Simulation summary

[r²SCAN+rVV10] adsorbed CF3COOH on the hydroxylated (-111) surface of monoclinic HfO2, with 2.3 terminal and 2.3 bridging OH groups per nm², coverage 0.76 per nm², intact (remark: at best metastable, as a reacted form is lower in r2SCAN+rVV10; a bond of the surface opens): d_min(O_ads-Hf_surf) = 2.07 Å, d_min(C_ads-O_surf) = 1.42 Å, shortest H···O hydrogen-bond distance in O-H···O, adsorbate as donor = 1.64 Å, largest change in C–O bond distance upon adsorption = 0.126 Å, largest change in O–H bond distance upon adsorption = 0.041 Å, largest change in C–F bond distance upon adsorption = 0.009 Å